Simulation summary

## gaseous CoF(CO)2, name: dicarbonylfluorocobalt
B2GP-PLYP-D3(BJ)//ωB97X-D3(BJ) results
remark: not checked against measurements; spin-contaminated
vertical ionization energy: 9.31 eV
adiabatic ionization energy: 8.62 eV
adiabatic electron affinity (AEA): 1.57 eV
anion vertical detachment energy: 1.67 eV

## gaseous Si(OMe)3(OtBu), name: (tert-butoxy)trimethoxysilane
PBE0-D3(BJ)//ωB97X-D3(BJ) results
remark: not checked against measurements
vertical ionization energy: 9.60 eV
adiabatic ionization energy: 8.99 eV

## gaseous AlMeI2, name: diiodo(methyl)aluminium
B2GP-PLYP-D3(BJ)//ωB97X-D3(BJ) results
vertical ionization energy: 9.37 eV
adiabatic ionization energy: 9.04 eV

## gaseous Co(tBu-dad), name: (1,4-di-tert-butyl-1,4-diazabutadiene)cobalt
B2GP-PLYP-D3(BJ)//ωB97X-D3(BJ) results
remark: not checked against measurements; a ground state's spin is unsure; an electronic state is unsure
vertical ionization energy: 6.04 eV

## gaseous RuCl2(CO)2, name: dicarbonyldichlororuthenium
CCSD(T)//ωB97X-D3(BJ) results
remark: not checked against measurements
vertical ionization energy: 9.63 eV
electron affinity (vertical): 2.10 eV
adiabatic electron affinity (AEA): 3.29 eV
anion vertical detachment energy: 4.67 eV

## gaseous WF2, name: tungsten difluoride
CCSD(T)//ωB97X-D3(BJ) results
remark: not checked against measurements; a ground state's spin is unsure
vertical ionization energy: 8.62 eV
adiabatic ionization energy: 8.54 eV
electron affinity (vertical): 1.14 eV
adiabatic electron affinity (AEA): 1.07 eV
anion vertical detachment energy: 1.45 eV

## gaseous SnF2(NH2)2, name: diamidodifluorotin
ωB97M-V//ωB97X-D3(BJ) results
remark: not checked against measurements
vertical ionization energy: 10.81 eV
adiabatic ionization energy: 9.69 eV
electron affinity (vertical): 0.00 eV
adiabatic electron affinity (AEA): 1.16 eV
anion vertical detachment energy: 2.70 eV

## gaseous SbH2(NMe2), name: (dimethylamido)dihydridoantimony
r2SCAN-D4//ωB97X-D3(BJ) results
remark: not checked against measurements
vertical ionization energy: 8.09 eV
adiabatic ionization energy: 7.34 eV

## gaseous GeCl2(NHMe2), name: dichloro(dimethylamine)germanium
PBE0-D3(BJ)//ωB97X-D3(BJ) results
remark: not checked against measurements
vertical ionization energy: 8.83 eV
adiabatic ionization energy: 8.23 eV
adiabatic electron affinity (optimised anion fragmented but still loosely held together): 0.69 eV
vertical detachment energy (VDE) of the anion as a loosely bound fragment complex: 2.80 eV

## gaseous Te(OH)(OMe), name: hydroxo(methoxo)tellurium
PBE0-D3(BJ)//ωB97X-D3(BJ) results
remark: not checked against measurements
vertical ionization energy: 8.34 eV
adiabatic ionization energy: 8.05 eV
adiabatic electron affinity (AEA): 1.15 eV
anion vertical detachment energy: 2.60 eV

## gaseous Zn(OH)(acac), name: (acetylacetonato)(hydroxo)zinc
ωB97M-V//ωB97X-D3(BJ) results
remark: not checked against measurements
vertical ionization energy: 9.03 eV
adiabatic ionization energy: 8.57 eV
adiabatic electron affinity (AEA): 0.33 eV
anion vertical detachment energy: 0.63 eV

## gaseous SiMe(NCO), name: (isocyanato)(methyl)silicon
ωB97M-V//ωB97X-D3(BJ) results
remark: not checked against measurements
vertical ionization energy: 8.70 eV
adiabatic ionization energy: 8.30 eV
electron affinity (vertical): 0.54 eV
adiabatic electron affinity (AEA): 0.75 eV
anion vertical detachment energy: 0.92 eV

## gaseous IrCp(CO)(PH3), name: carbonyl(cyclopentadienyl)(phosphine)iridium
ωB97M-V//ωB97X-D3(BJ) results
remark: not checked against measurements
vertical ionization energy: 6.96 eV
adiabatic ionization energy: 6.64 eV

## gaseous NbEtF4, name: ethyltetrafluoroniobium
PBE0-D3(BJ)//ωB97X-D3(BJ) results
remark: not checked against measurements
vertical ionization energy: 10.60 eV
adiabatic ionization energy: 9.21 eV
electron affinity (vertical): 0.90 eV
adiabatic electron affinity (AEA): 1.56 eV
anion vertical detachment energy: 2.10 eV

## gaseous SnMe2(vinyl), name: dimethyl(vinyl)tin
B2GP-PLYP-D3(BJ)//ωB97X-D3(BJ) results
remark: not checked against measurements
vertical ionization energy: 7.08 eV
adiabatic ionization energy: 6.23 eV
electron affinity (vertical): 1.03 eV
adiabatic electron affinity (AEA): 1.70 eV
anion vertical detachment energy: 2.18 eV

## gaseous SnMe3(iPr), name: isopropyltrimethyltin
ωB97M-V//ωB97X-D3(BJ) results
remark: not checked against measurements
vertical ionization energy: 8.78 eV
adiabatic ionization energy: 7.78 eV

## gaseous ZrCl(NH2)3, name: triamidochlorozirconium
r2SCAN-D4//ωB97X-D3(BJ) results
remark: not checked against measurements
vertical ionization energy: 8.85 eV
adiabatic ionization energy: 8.35 eV

## gaseous c-C4H2F4, name: 3,3,4,4-tetrafluorocyclobutene
PBE0-D3(BJ)//ωB97X-D3(BJ) results
vertical ionization energy: 11.68 eV

## gaseous As(OMe)3, name: trimethoxyarsine
CCSD(T)//ωB97X-D3(BJ) results
remark: not checked against measurements
vertical ionization energy: 9.72 eV
adiabatic ionization energy: 9.02 eV

## gaseous Sn(iPr)(NMe2), name: (dimethylamido)(isopropyl)tin
r2SCAN-D4//ωB97X-D3(BJ) results
remark: not checked against measurements
vertical ionization energy: 7.38 eV
adiabatic ionization energy: 6.99 eV
electron affinity (vertical): 0.40 eV
adiabatic electron affinity (AEA): 0.68 eV
anion vertical detachment energy: 0.92 eV

## gaseous ZrCl3(NSi2H6), name: trichloro(disilylamido)zirconium
r2SCAN-D4//ωB97X-D3(BJ) results
remark: not checked against measurements
vertical ionization energy: 9.78 eV
adiabatic ionization energy: 9.24 eV
electron affinity (vertical): 0.62 eV
adiabatic electron affinity (AEA): 1.36 eV
anion vertical detachment energy: 1.96 eV

## gaseous OsO2F, name: fluorodioxoosmium
B2GP-PLYP-D3(BJ)//ωB97X-D3(BJ) results
remark: not checked against measurements
vertical ionization energy: 10.29 eV
adiabatic ionization energy: 10.02 eV
electron affinity (vertical): 2.14 eV
adiabatic electron affinity (AEA): 2.45 eV
anion vertical detachment energy: 2.66 eV

## gaseous Hf(OH)2, name: dihydroxohafnium
PBE0-D3(BJ)//ωB97X-D3(BJ) results
remark: not checked against measurements
vertical ionization energy: 6.85 eV
adiabatic ionization energy: 6.37 eV
adiabatic electron affinity (AEA): 0.25 eV
anion vertical detachment energy: 0.50 eV

## gaseous CClI3, name: chlorotriiodomethane
ωB97M-V//ωB97X-D3(BJ) results
vertical ionization energy: 9.20 eV

## gaseous ClF3, name: chlorine trifluoride
PBE0-D3(BJ)//ωB97X-D3(BJ) results
remark: not checked against measurements
vertical ionization energy: 12.62 eV
adiabatic ionization energy: 12.24 eV
electron affinity (vertical): 1.18 eV
adiabatic electron affinity (AEA): 3.56 eV
anion vertical detachment energy: 5.37 eV

## gaseous SnCl2(CO), name: carbonyldichlorotin
ωB97M-V//ωB97X-D3(BJ) results
remark: not checked against measurements
vertical ionization energy: 9.87 eV
adiabatic ionization energy: 9.45 eV
electron affinity (vertical): 0.76 eV
adiabatic electron affinity (optimised anion fragmented but still loosely held together): 1.53 eV
vertical detachment energy (VDE) of the anion as a loosely bound fragment complex: 1.81 eV

## gaseous AlCl2(NMe3), name: dichloro(trimethylamine)aluminium
r2SCAN-D4//ωB97X-D3(BJ) results
remark: not checked against measurements
vertical ionization energy: 7.09 eV
adiabatic ionization energy: 5.90 eV
electron affinity (vertical): 0.34 eV
adiabatic electron affinity (AEA): 1.04 eV
anion vertical detachment energy: 2.02 eV

## gaseous ZnEt(NMe2), name: (dimethylamido)(ethyl)zinc
B2GP-PLYP-D3(BJ)//ωB97X-D3(BJ) results
remark: not checked against measurements
vertical ionization energy: 7.48 eV

## gaseous RuI2(CO)4, name: tetracarbonyldiiodoruthenium
PBE0-D3(BJ)//ωB97X-D3(BJ) results
remark: not checked against measurements
vertical ionization energy: 8.29 eV
first adiabatic ionization energy (cation relaxes to a rearranged structure): 7.98 eV
adiabatic electron affinity (optimised anion fragmented but still loosely held together): 1.72 eV

## gaseous InMe2(nPr), name: dimethyl(propyl)indium
B2GP-PLYP-D3(BJ)//ωB97X-D3(BJ) results
remark: not checked against measurements
vertical ionization energy: 8.50 eV
adiabatic ionization energy: 7.49 eV
adiabatic electron affinity (AEA): 0.22 eV
anion vertical detachment energy: 0.94 eV

## gaseous AsF2Cl, name: chlorodifluoroarsine
r2SCAN-D4//ωB97X-D3(BJ) results
remark: this method's mean absolute error is over its lab check's limit
vertical ionization energy: 11.57 eV

## gaseous SiCl3(OPh), name: trichloro(phenoxy)silane
B2GP-PLYP-D3(BJ)//ωB97X-D3(BJ) results
remark: not checked against measurements
vertical ionization energy: 9.15 eV
adiabatic ionization energy: 8.61 eV
adiabatic electron affinity (AEA): 0.48 eV
anion vertical detachment energy: 2.67 eV